Simulation summary

Ba₄N₂FCl [R3̄m] by HSE -> average electron effective mass 0.59 m_e
AlCu₂Rh [P4mm] by r²SCAN -> basal-plane ρλ 10.64 10⁻¹⁶ Ω m², c-axis resistivity–mean free path product 21.25 10⁻¹⁶ Ω m²
Al₄Ni₅Si [P4/mmm] by PBEsol+SOC -> DOS within ~0.2 eV of EF 0.380 states/eV per atom
AuInSn [P42/mmc] by r²SCAN -> room-temperature resistivity 13.4 uOhm cm
Cu3Ag [I4/mmm], on the lattice of Cu3In by r²SCAN -> lowest optical phonon frequency at Γ (imaginary shown as negative) 101.9 cm-1, ab-plane electron-phonon resistivity at 300 K 2.837 uOhm cm, 300 K lattice-scattering resistivity along c 2.748 uOhm cm, dimensionless electron–phonon coupling λel-ph 0.196, mean free path of electrons at 300 K 27.92 nm
FePbF6 [R-3] by DFT-LDA (remark: doubtful: it includes the strain energy of another functional's geometry) -> ΔHf -2.25 eV/atom
SrMg5Bi4 [P-3m1] by PET-OMAD-S (machine-learned potential) (remark: without LO-TO splitting) -> highest optical phonon frequency at Γ 222 cm-1
Al₄N₃As [Pmm2] by HSEsol (remark: without LO-TO splitting) -> highest optical phonon frequency at Γ 700 cm-1
Rb3TaS2Se2 [Fmm2] by HSE -> calculated band gap Eg 3.29 eV
LiBa2AgP2 [P-6m2] by PET-OMAD-S+D3(BJ) (machine-learned potential) -> C44 35.83 GPa, Poisson's ratio (Voigt–Reuss–Hill average) 0.231, isotropic aggregate VP 4.357 km/s, vt (polycrystal) 2.578 km/s, Debye temperature from elastic wave velocities 296.0 K
Ti₃Ta [I4/mmm] by GGA-PBEsol (remark: doubtful) -> room-temperature resistivity 66.9 uOhm cm
ordered CsNa₀.₂₅Li₀.₇₅Se [I4̄2m] by PET-OMAD-S+D3(BJ) (machine-learned potential) -> cell volume per atom 27.1 Å³/atom
Ti2Zn [P-62m] by DFT-LDA -> DOS within ~0.2 eV of EF 1.368 states/eV per atom
MoHf₂ [Cmcm] by rev-vdW-DF2 -> DOS within ~0.2 eV of EF 1.044 states/eV per atom
Ge₂TeSe₄S₂ [C2], under uniaxial strain of -1% in the [010] direction by rVV10 -> cell volume per atom 24.5 Å³/atom
Be2Zn3S2Se3 [R3m] by PBE0 -> calculated lowest direct band-gap energy E_dir 3.719 eV